First-principles data

* isolated Cu adatom on Co(0001) under 1.5% biaxial compressive strain: RPBE distance to the nearest Co atom (at its lowest site) 2.43 Å, height above the clean surface's outermost atom (at its lowest site) 1.96 Å, Bader charge (at its lowest site) 0.02 e, magnitude of its Hirshfeld spin moment (at its lowest site) 0.09 μB, energy in the hcp hollow less that in the fcc hollow -0.016 eV